First-principles data

intermetallic YHfNi<sub>10</sub> (space group Pmmm, no. 47) was studied in r2SCAN, where its states at Fermi level with spin-orbit coupling equals 0.73 per eV per atom and its cohesive energy with spin-orbit coupling equals 4.92 eV/atom. Within r2SCAN+rVV10, GaGe<sub>2</sub>Sb (space group I-42d, no. 122) is found to have a states at Fermi level with spin-orbit coupling of 0.002 per eV per atom. Within r2SCAN, Pt3CuAl (space group Cmcm) is found to have a states at Fermi level with spin-orbit coupling of 0.40 per eV per atom and a cohesive energy with spin-orbit coupling of 5.18 eV/atom. intermetallic DyPdSn (space group Pnma, no. 62) was studied in r2SCAN, where its states at Fermi level with spin-orbit coupling equals 0.43 per eV per atom. intermetallic FePd<sub>14</sub>Pt (space group Amm2, no. 38) was studied in r2SCAN, where its states at Fermi level with spin-orbit coupling equals 1.12 per eV per atom. HfFeIr4Zn2 (space group P4/mmm) was studied in r2SCAN, where its states at Fermi level with spin-orbit coupling equals 0.20 per eV per atom and its cohesive energy with spin-orbit coupling equals 5.40 eV/atom. BaSc2Sn2O (space group P4/mmm) was studied in r2SCAN, where its states at Fermi level with spin-orbit coupling equals 0.31 per eV per atom. Within r2SCAN, intermetallic ScPd<sub>9</sub>Bi<sub>2</sub> (space group P4/mmm, no. 123) is found to have a states at Fermi level with spin-orbit coupling of 0.46 per eV per atom. intermetallic TaRhIr<sub>2</sub> (space group P4/mmm, no. 123) was studied in r2SCAN, where its states at Fermi level with spin-orbit coupling equals 0.35 per eV per atom and its cohesive energy with spin-orbit coupling equals 7.11 eV/atom. intermetallic TiNbWZn (space group P4mm, no. 99) was studied in r2SCAN, where its states at Fermi level with spin-orbit coupling equals 0.86 per eV per atom and its cohesive energy with spin-orbit coupling equals 5.10 eV/atom. Within r2SCAN, intermetallic La<sub>3</sub>Pt<sub>2</sub>Ga<sub>9</sub> (space group Immm, no. 71) is found to have a states at Fermi level with spin-orbit coupling of 0.34 per eV per atom. Cr5Te8 (space group P-3m1) was studied in r2SCAN+rVV10, where its states at Fermi level with spin-orbit coupling equals 0.31 per eV per atom. LiSn3I8 (space group R-3m) was studied in r2SCAN+rVV10, where its states at Fermi level with spin-orbit coupling equals 0.74 per eV per atom. Within r2SCAN, sodium protactinium hafnium sulfide (Na<sub>3</sub>PaHf<sub>2</sub>S<sub>6</sub>) (space group C2/m, no. 12) is found to have a states at Fermi level with spin-orbit coupling of 0.38 per eV per atom. Ti<sub>2</sub>MnNiPt<sub>2</sub>Ga<sub>2</sub> (space group P-4m2, no. 115) was studied in r2SCAN, where its states at Fermi level with spin-orbit coupling equals 0.61 per eV per atom. Within r2SCAN, ScTaIr2 (space group Pm) is found to have a states at Fermi level with spin-orbit coupling of 0.49 per eV per atom and a cohesive energy with spin-orbit coupling of 6.87 eV/atom. Sr2ZnPtO6 (space group R-3) was studied in r2SCAN, where its states at Fermi level with spin-orbit coupling equals 0.34 per eV per atom. La3Pd2Au3 (space group Cmcm) was studied in r2SCAN, where its states at Fermi level with spin-orbit coupling equals 0.49 per eV per atom. intermetallic NbV<sub>3</sub>W<sub>2</sub> (space group Cmmm, no. 65) was studied in r2SCAN, where its states at Fermi level with spin-orbit coupling equals 1.19 per eV per atom and its cohesive energy with spin-orbit coupling equals 5.93 eV/atom. Within r2SCAN+U+rVV10, NaTl3Mn2Br9 (space group P-3m1) is found to have a states at Fermi level with spin-orbit coupling of 0.13 per eV per atom. Within r2SCAN, intermetallic Sr<sub>3</sub>PtAu<sub>2</sub> (space group Cmmm, no. 65) is found to have a states at Fermi level with spin-orbit coupling of 0.52 per eV per atom. Within r2SCAN, bismuth oxide (BiO<sub>2</sub>) (space group R3m, no. 160) is found to have a states at Fermi level with spin-orbit coupling of 0.14 per eV per atom. palladium platinum boride (PdPtB) (space group Pmn2<sub>1</sub>, no. 31) was studied in r2SCAN, where its states at Fermi level with spin-orbit coupling equals 0.27 per eV per atom. Within r2SCAN, intermetallic Pd<sub>2</sub>AgAu<sub>3</sub> (space group Fddd, no. 70) is found to have a states at Fermi level with spin-orbit coupling of 0.31 per eV per atom.